Computed values

KBa3POTe [I4mm] by r2SCAN meta-GGA => formation energy per atom -1.79 eV atom⁻¹
Os3GaAlGe3 [P-4] by r2SCAN meta-GGA => formation energy per atom -0.16 eV atom⁻¹
NiPd3Cu4 [Im-3m] by r2SCAN meta-GGA => formation energy per atom -0.04 eV atom⁻¹
BaMgPt2O6 [Pnma] by r2SCAN meta-GGA => formation energy per atom -1.59 eV atom⁻¹
Ba2InPaS6 [P21/c] by r2SCAN meta-GGA => formation energy per atom -1.88 eV atom⁻¹
SnTa2O6 [C2/c] by HSEsol => formation energy per atom -2.65 eV atom⁻¹
LiAlGe2Si5As2 [C2/m] by r2SCAN meta-GGA => formation energy per atom -0.19 eV atom⁻¹
NaSc2B2O2 [R-3m] by r2SCAN meta-GGA => formation energy per atom -2.08 eV atom⁻¹
HfGaSb [Fdd2] by r²SCAN+rVV10 => formation energy per atom -0.45 eV atom⁻¹
LiTiO(AsO4) [Cmme] by HSE06+D3 => formation energy per atom -2.21 eV atom⁻¹
LiBaAs [P4/nmm] by rev-vdW-DF2 => formation energy per atom -1.05 eV atom⁻¹
Ni3MnO6 [R3] by r²SCANh => formation energy per atom -1.48 eV atom⁻¹